Q: What does LAK ΔSCF on r²SCAN geometries give for amorphous In-Ga mixed oxide with a molar In-to-Ga ratio of 1:1 (sample 7, generated by quenching, no defect introduced) (remark: such values missed their lab check; a learned potential made the glass)?
A: The change in the average core-level separation Eb(O 1s) − Eb(In 3d) compared with the In2O3 crystal is 0.14 eV and the offset of the mean oxygen 1s minus gallium 2p binding-energy difference from the crystalline beta-Ga2O3 value is -0.33 eV.